Simulation summary

r²SCAN run on (001)-oriented NiSi2Tb3 surface (Pnma) finished: surface energy = 1.26 J m-2
r2SCAN+rVV10 run on (011)-oriented GdHgRbS3 surface (Cmcm) finished: surface energy = 0.51 J m-2
r²SCAN run on (10-14)-oriented KTe2Y surface (R-3m) finished: surface energy = 0.31 J m-2
r2SCAN+rVV10 run on (100)-oriented half-Heusler NiSbTi surface finished: surface energy = 1.61 J m-2
r2SCAN+rVV10 run on (011)-oriented O3P4S6 surface (P21/m) finished: surface energy = 0.12 J m-2
r²SCAN run on (01-1)-oriented Ag15Cd8NaS32Si8 surface (P1) finished: surface energy = 0.27 J m-2
r²SCAN run on Ti2Ge3 (Cmce), (101) surface finished: surface energy = 1.25 J m-2
r²SCAN run on (201)-oriented calcium orthovanadate surface (C2/m) finished: surface energy = 0.71 J m-2
RPBE run on (0001)-oriented Mn6ScSn6 surface (P6/mmm) finished: surface energy = 0.76 J m-2
r²SCAN run on Li3CuAg4 (I4/mmm), (001) surface finished: surface energy = 0.82 J m-2
r²SCAN run on (001)-oriented MgRh3Ti2 surface (P4/mmm) finished: surface energy = 1.65 J m-2
r2SCAN+U+rVV10 run on (111)-oriented O8Ti4V surface (P1) finished: surface energy = 1.07 J m-2
r2SCAN+rVV10 run on (30-31)-oriented delta-molybdenum mononitride surface (P63mc) finished: surface energy = 2.87 J m-2
r²SCAN run on (111)-oriented Ag2Pd6S surface (Fm-3m) finished: surface energy = 1.22 J m-2
r²SCAN run on (10-12)-oriented BaO6PdTe surface (P312) (remark: may be polar) finished: surface energy = 1.04 J m-2
r²SCAN run on (100)-oriented lithium lead iodide surface (P21/m) finished: surface energy = 0.10 J m-2
r²SCAN run on (01-11)-oriented Gd2HgO4 surface (P-3m1) finished: surface energy = 0.65 J m-2
r2SCAN+rVV10 run on (011)-oriented GaLaTe2 surface (P21/m) finished: surface energy = 0.56 J m-2
r²SCAN run on (100)-oriented B19 IrW surface finished: surface energy = 2.85 J m-2
r²SCAN run on (331)-oriented AlCo2Fe surface (Fm-3m) finished: surface energy = 2.79 J m-2
r²SCAN run on (111)-oriented L21 AlFe2Ti surface finished: surface energy = 2.34 J m-2
r2SCAN+rVV10 run on (331)-oriented MoTc2Ti surface (Fm-3m) finished: surface energy = 3.57 J m-2
r²SCAN run on (101)-oriented AlN3SiSr surface (P21) finished: surface energy = 1.57 J m-2
r2SCAN+rVV10 run on (10-10)-oriented hexagonal ditantalum nitride surface (P-31m) finished: surface energy = 3.35 J m-2